With DFT-r2SCAN, we obtain for the substitutional-interstitial Cu-N pair (Cu on the Ru site) in hexagonal Ru (P63/mmc) (96-site supercell) (remark: not checked against measurements) a binding energy (of the most stable configuration found, positive if they attract) of 0.326 eV. Calculations on the substitutional Cu-Ti pair (both on Al sites) in cubic Al (Fm-3m) (108-site supercell) with RPBE on rescaled r2SCAN geometries (remark: the same calculation in r2SCAN missed its lab check on indium's pairs in Cu and Ag; may not be converged with the k-mesh) yield a binding energy (of the most stable configuration found, positive if they attract) of 0.029 eV. With DFT-r2SCAN, we obtain for the F-S pair, with F off-centre on a vacant Mo site and S on the Mo site, in cubic Mo (Im-3m) (108-site supercell, 2.60 Å apart, on lattice sites 3.15 Å apart, sharing no host neighbours, F beside 4 Mo) (remark: this method missed its lab check on indium's pairs in Cu and Ag; may include binding to the vacancy beside F) a binding energy (positive if they attract) of 0.938 eV. Calculations on the H-O pair, with H interstitial and O substituting off-center for Ni, in cubic NiAl (Pm-3m) (CsCl type structure, 108-site supercell, 2.47 Å apart, sharing 2 host neighbours, H beside 2 Ni and 2 Al, O beside 4 Al and 1 Ni) with RPBE on rescaled r2SCAN geometries (remark: not checked against measurements; the lone H has another site of nearly the same energy; may include binding to the vacancy beside O) yield a binding energy (positive if they attract) of 0.101 eV.